DFT results

formula & case & method & remark & electronic contribution to the permittivity along a & high-frequency dielectric constant along b & optical dielectric constant along the c axis \\
\hline
B-doped anatase TiO$_2$ (3 B substituting for Ti and 1 interstitial B per 16 formula units) & relaxed to zero stress, lowest-energy configuration sampled, SG P1, axes as in ideal anatase, a ≤ b & PBEsol & the same calculation in PBEsol on the r2SCAN+rVV10 structure missed its lab check & 5.69 & 5.37 & 5.55 \\
Cd-substituted perovskite SrZrO$_3$ (1 Cd on Sr sites per 8 formula units) & zero stress, Pm, pseudocubic a ≤ b ≤ c & PBEsol & the same calculation in PBEsol on the r2SCAN+rVV10 structure missed its lab check & 4.74 & 4.84 & 4.75 \\